compound	symmetry	system	method	remark	result
Au3SrZn2	P6/mmm, no. 191	Ga-for-Zn substitution, on 1 of 12 sublattice sites	r2SCAN	-	DOS within ~0.4 eV of E_F 0.371 states/eV per atom
GaO2Pd	P63/mmc, no. 194	-	MS-PBEl	-	DOS within ~0.4 eV of E_F 0.129 states/eV per atom
Cu5Pt	Cm, no. 8	neutral missing Cu atom (site 4 of 5), 36-site supercell	PBEsol	-	DOS within ~0.4 eV of E_F 0.405 states/eV per atom
Ge3LaRu	I4mm, no. 107	-	r2SCAN	-	DOS within ~0.4 eV of E_F 0.377 states/eV per atom
N3Y4	I4/mmm, no. 139	-	r2SCAN	-	DOS within ~0.4 eV of E_F 0.332 states/eV per atom
RuV2	I4/mmm, no. 139	neutral interstitial B, 27-site supercell	PBEsol	-	DOS within ~0.4 eV of E_F 0.857 states/eV per atom
Al9BaNi2	P6/mmm, no. 191	Cu-for-Ni substitution, on 1 of 4 sublattice sites	TM	-	DOS within ~0.4 eV of E_F 0.374 states/eV per atom
C5Ge3Si4Sn4	P1, no. 1	-	optB88-vdW	doubtful	DOS within ~0.4 eV of E_F 0.097 states/eV per atom
L12 Ni3Sn	-	-	optB86b-vdW	-	DOS within ~0.4 eV of E_F 0.853 states/eV per atom
AuCo2Si4	R-3m, no. 166	Ge-for-Si substitution (10-fold site), on 1 of 16 sublattice sites	AM05	-	DOS within ~0.4 eV of E_F 0.399 states/eV per atom
Au4Ca3Sn	R-3m, no. 166	neutral missing Ca atom (14-fold site), 32-site supercell	PBEsol	-	DOS within ~0.4 eV of E_F 0.366 states/eV per atom
Y2FeAl6	Fm-3m	-	HSE06	doubtful	DOS within ~0.4 eV of E_F 0.270 states/eV per atom; spin polarisation in the vicinity of the Fermi level -18.66 %; maximum local spin moment 2.604 Bohr magnetons
TiO	Pm	-	mBEEF	-	DOS within ~0.4 eV of E_F 0.222 states/eV per atom
Mg3Sc4Cu	P4/mmm	Li substituting for Mg (13-fold site), 1 in 12	r2SCAN	-	DOS within ~0.4 eV of E_F 0.917 states/eV per atom
CoFe4Mn2NiPd4	Pmm2, no. 25	-	HSE03	-	DOS within ~0.4 eV of E_F 0.404 states/eV per atom; spin polarisation in the vicinity of the Fermi level -49.76 %; maximum local spin moment 4.061 Bohr magnetons
VIr2Co	P4/mmm	Ti substituting for V, 1 in 8	MS1	-	DOS within ~0.4 eV of E_F 0.543 states/eV per atom
Cr3FeMo2	R-3m, no. 166	neutral interstitial C, 24-site supercell	HSE12s	-	DOS within ~0.4 eV of E_F 0.633 states/eV per atom
Pt5Pu	Cm, no. 8	Co-for-Pt substitution (site 3 of 3), on 1 of 30 sublattice sites	PBEsol	-	DOS within ~0.4 eV of E_F 1.733 states/eV per atom; spin polarisation in the vicinity of the Fermi level -1.92 %; total spin magnetic moment of the cell 1.82 Bohr magnetons; maximum local spin moment 4.395 Bohr magnetons
GeHfNb2Si2Zr3	Amm2, no. 38	-	AM05	-	DOS within ~0.4 eV of E_F 0.536 states/eV per atom
IrRh9Ti2	P4/mmm, no. 123	neutral Rh antisite on the Ir site, 48-site supercell	optB88-vdW	-	DOS within ~0.4 eV of E_F 0.940 states/eV per atom
Ta3Sn	Pm-3n	Sb substituting for Ta, 1 in 24	PBEsol	-	DOS within ~0.4 eV of E_F 0.794 states/eV per atom
MoS3SeTa	Cm, no. 8	Cl-for-S substitution (site 1 of 3), on 1 of 18 sublattice sites	r2SCAN	-	DOS within ~0.4 eV of E_F 0.428 states/eV per atom
Au3BaSi	C2/m, no. 12	Hf-for-Ba substitution, on 1 of 6 sublattice sites	HSE06	-	DOS within ~0.4 eV of E_F 0.309 states/eV per atom
Ba2CuO6Te	I4/mmm, no. 139	neutral O self-interstitial, 30-site supercell	PBEsol	-	DOS within ~0.4 eV of E_F 0.229 states/eV per atom; spin polarisation in the vicinity of the Fermi level -26.15 %; total spin magnetic moment of the cell 2.7 Bohr magnetons; maximum local spin moment 0.588 Bohr magnetons